{"compound": "SnSi5C6", "space_group": "P3m1", "method": "DFT-PBE", "cell parameter a [Å]": 3.176, "unit-cell parameter c [Å]": 15.68, "theoretical density [g/cm^3]": 4.015, "average nearest-neighbor distance ⟨dNN⟩ [Å]": 1.907}